compound & symmetry & case & theory & remark & result \\
\hline
BiF$_3$ (0 0 1) surface & Cmcm, No. 63 & 10.9 Å slab & GGA-PBEsol & - & theoretical band gap 4.6 eV \\
NaSr$_2$LaS$_4$ & P2/m, No. 10 & neutral Sr vacancy defect (site 1 of 2), 32-atom supercell & r²SCAN & doubtful: the moment doesn't fit the electron count, so bands are partly filled on this k-mesh & net spin moment of the cell 1.753 μB; largest spin moment on one atom 0.367 μB \\
GdAgSi (10$\bar{1}$0) surface & P$\bar{6}$2m, No. 189 & 18.1 Å slab & HSEsol & - & net magnetic moment 2.3 μB per atom \\
Ta$_4$FeP & P4/mcc, No. 124 & neutral Fe on the Ta site, 24-atom supercell & r2SCAN+rVV10 & - & density of states within about 0.4 eV of the Fermi level 0.719 states/eV per atom; spin polarisation near the Fermi level 0.49 %; net spin moment of the cell 1.205 μB; largest spin moment on one atom 2.794 μB \\